First-principles data

## CrB-type GeY
r2SCAN, from the optical spectrum results
intraband plasma energy ħω_p: 3.86 eV

## IrBi2 in P21/c
DFT-r2SCAN results
incompressibility: 102 GPa

## rhombohedral Bi₂O₁₂Sr₂Ti₃Zn(112̄0) in R3
DFT-r2SCAN results
surface energy: 1.14 J/m²

## tetragonal AgAl₂In₄Li₅Te₁₂ in I4̄
DFT-r2SCAN results
decomposition energy ΔEd (compound minus competing phases): 0 meV per atom